Calculated properties

Crystal	Symmetry	System	Method	Remark	Result
chalcopyrite-type ZnSiP2	-	(110) face, atoms: as cut	HSE06, as a correction to r2SCAN+rVV10	-	IP_HSE06 5.68 eV; electron affinity (EA) from the HSE06 hybrid functional 3.71 eV
SrAg2SiS4	I222	-	r2SCAN meta-GGA	-	volume per atom 22.0 Å^3/atom
Zr6ZnO	P-1	(201) surface	r2SCAN meta-GGA	perhaps lowered by a distortion	surface energy 1.68 J m-2
Ti2InC MAX phase	-	-	r2SCAN meta-GGA	-	elastic shear modulus 106 GPa; Young's modulus 254 GPa
ZrVO4	P2/c	-	r2SCAN+U	-	theoretical min. direct gap 1.43 eV; theoretical band gap with SOC 1.36 eV
Ba4Au7(BF4)F28	P1	-	HSE06 hybrid DFT	-	theoretical E_gap 4.71 eV
RbEr2Cu3Se5	Cmcm	(130) face	r2SCAN meta-GGA	-	surface energy 0.37 J m-2
BaAl5	P6/mmm	-	r2SCAN meta-GGA	-	elastic shear modulus 35 GPa; Young's modulus 86 GPa
SrMg3In2	P6/mmm	-	r2SCAN+rVV10	-	calculated density 4.01 g/cc; energy above the lowest-energy combination of other phases 65 meV atom⁻¹; cohesive energy (E_coh) 2.36 eV atom⁻¹; density of states at the Fermi level 0.41 per eV per atom
Cu2ZnSnSe4	I-42m	(001) face	r2SCAN meta-GGA	-	r2SCAN-calculated energy of nondissociative adsorption of H2O -0.39 eV
Ca2Pd3Ge	R-3m	(0001) face	r2SCAN+rVV10	-	workfunction 2.83 eV
Zr2NbGe2	P4/mbm	(100) face	r2SCAN meta-GGA	-	workfunction 3.90 eV